Computed values

| crystal | method | remark | result |
|---|---|---|---|
| Al–Si–O–N glass (25.9 at.% Al, 15.9 at.% Si, 33.2 at.% O and 25 at.% N) | r2SCAN+rVV10 | a learned potential made the glass | mean Born charge (Al) 2.73 e; mean Born charge (N) -2.25 e; mean Born charge (O) -1.93 e; mean Born charge (Si) 3.11 e |
| Zn–Ga–O glass (34.7 at.% Zn, 12.2 at.% Ga and 53.1 at.% O) | r2SCAN+rVV10 | a learned potential made the glass | mean Born charge (Ga) 2.82 e; mean Born charge (O) -2.03 e; mean Born charge (Zn) 2.10 e |
| amorphous Zr83Si17 oxide | r2SCAN+rVV10 | a learned potential made the glass | mean Born charge (O) -2.44 e; mean Born charge (Si) 3.57 e; mean Born charge (Zr) 5.16 e |
| amorphous Si76B24 oxynitride with 40% N | r2SCAN+rVV10 | a learned potential made the glass | mean Born charge (B) 2.12 e; mean Born charge (N) -2.04 e; mean Born charge (O) -1.73 e; mean Born charge (Si) 3.19 e |
| Si–Al–La–O glass (13.8 at.% Si, 12.3 at.% Al, 11.2 at.% La and 62.8 at.% O) | r2SCAN+rVV10 | a learned potential made the glass | mean Born charge (Al) 2.73 e; mean Born charge (La) 3.95 e; mean Born charge (O) -1.93 e; mean Born charge (Si) 3.17 e |
| amorphous Hf58Zr42 oxide | r2SCAN+rVV10 | a learned potential made the glass | mean Born charge (Hf) 5.01 e; mean Born charge (O) -2.52 e; mean Born charge (Zr) 5.10 e |
| Si–B–O glass (28.2 at.% Si, 6.2 at.% B and 65.6 at.% O) | r2SCAN+rVV10 | a learned potential made the glass; the cells have voids | mean Born charge (B) 2.12 e; mean Born charge (O) -1.59 e; mean Born charge (Si) 3.22 e |
| Ti–Si–O glass (21.3 at.% Ti, 12 at.% Si and 66.7 at.% O) | r2SCAN+rVV10 | a learned potential made the glass | mean Born charge (O) -2.21 e; mean Born charge (Si) 3.93 e; mean Born charge (Ti) 4.72 e |
| Al–Hf–Si–Y–O glass (20.1 at.% Al, 9.7 at.% Hf, 4.5 at.% Si, 3 at.% Y and 62.8 at.% O) | r2SCAN+rVV10 | a learned potential made the glass | mean Born charge (Al) 2.90 e; mean Born charge (Hf) 4.62 e; mean Born charge (O) -2.05 e; mean Born charge (Si) 3.33 e; mean Born charge (Y) 3.77 e |
| Si–Ca–B–O–N glass (19.9 at.% Si, 11.6 at.% Ca, 8.4 at.% B, 52.3 at.% O and 7.8 at.% N) | r2SCAN+rVV10 | a learned potential made the glass | mean Born charge (B) 2.09 e; mean Born charge (Ca) 2.37 e; mean Born charge (N) -2.02 e; mean Born charge (O) -1.75 e; mean Born charge (Si) 3.14 e |
| amorphous As7Se93 | r2SCAN+rVV10 | a learned potential made the glass | mean Born charge (As) 1.46 e; mean Born charge (Se) -0.10 e |
| Y–Al–Hf–O glass (18 at.% Y, 11.9 at.% Al, 8.4 at.% Hf and 61.7 at.% O) | r2SCAN+rVV10 | a learned potential made the glass | mean Born charge (Al) 2.78 e; mean Born charge (Hf) 4.64 e; mean Born charge (O) -2.26 e; mean Born charge (Y) 3.72 e |
| Si–Ca–O–N glass (34.3 at.% Si, 5.1 at.% Ca, 34.6 at.% O and 26.1 at.% N) | r2SCAN+rVV10 | a learned potential made the glass | mean Born charge (Ca) 2.39 e; mean Born charge (N) -2.19 e; mean Born charge (O) -1.85 e; mean Born charge (Si) 3.15 e |
| amorphous B36Ge34Si30 oxide | r2SCAN+rVV10 | a learned potential made the glass | mean Born charge (B) 2.23 e; mean Born charge (Ge) 3.22 e; mean Born charge (O) -1.59 e; mean Born charge (Si) 3.29 e |
| GeSiS glass (atomic ratio Ge:Si:S = 40:23:37) | r2SCAN+rVV10 | a learned potential made the glass | mean Born charge (Ge) 0.61 e; mean Born charge (S) -1.79 e; mean Born charge (Si) 1.82 e |
| Ta–Ge–O glass (23.5 at.% Ta, 5.9 at.% Ge and 70.6 at.% O) | r2SCAN+rVV10 | a learned potential made the glass | mean Born charge (Ge) 3.89 e; mean Born charge (O) -2.37 e; mean Born charge (Ta) 6.13 e |
| Zr–Ba–O glass (28.3 at.% Zr, 7.5 at.% Ba and 64.2 at.% O) | r2SCAN+rVV10 | a learned potential made the glass | mean Born charge (Ba) 2.84 e; mean Born charge (O) -2.51 e; mean Born charge (Zr) 4.94 e |
| amorphous Si62Sr32Al6 oxide | r2SCAN+rVV10 | a learned potential made the glass | mean Born charge (Al) 2.65 e; mean Born charge (O) -1.72 e; mean Born charge (Si) 3.06 e; mean Born charge (Sr) 2.42 e |
| Al–Ba–Si–B–O glass (22 at.% Al, 10.2 at.% Ba, 6.5 at.% Si, 2 at.% B and 59.3 at.% O) | r2SCAN+rVV10 | a learned potential made the glass | mean Born charge (Al) 2.57 e; mean Born charge (B) 2.10 e; mean Born charge (Ba) 2.61 e; mean Born charge (O) -1.81 e; mean Born charge (Si) 3.04 e |
| GeAsSe glass (atomic ratio Ge:As:Se = 23:35:42) | r2SCAN+rVV10 | a learned potential made the glass | mean Born charge (As) 0.27 e; mean Born charge (Ge) 2.13 e; mean Born charge (Se) -1.38 e |
| Si–O–N glass (39 at.% Si, 26.8 at.% O and 34.1 at.% N) | r2SCAN+rVV10 | a learned potential made the glass | mean Born charge (N) -2.25 e; mean Born charge (O) -1.89 e; mean Born charge (Si) 3.27 e |
| Ti–Nb–La–O glass (20.3 at.% Ti, 7.9 at.% Nb, 4.6 at.% La and 67.2 at.% O) | r2SCAN+rVV10 | a learned potential made the glass | mean Born charge (La) 4.59 e; mean Born charge (Nb) 6.15 e; mean Born charge (O) -2.61 e; mean Born charge (Ti) 5.18 e |
| amorphous Al80Y20 oxide | r2SCAN+rVV10 | a learned potential made the glass | mean Born charge (Al) 2.73 e; mean Born charge (O) -1.93 e; mean Born charge (Y) 3.59 e |
| Sn–Ge–Ga–O glass (24.2 at.% Sn, 5.1 at.% Ge, 4.8 at.% Ga and 65.9 at.% O) | r2SCAN+rVV10 | a learned potential made the glass | mean Born charge (Ga) 3.06 e; mean Born charge (Ge) 3.62 e; mean Born charge (O) -2.02 e; mean Born charge (Sn) 4.11 e |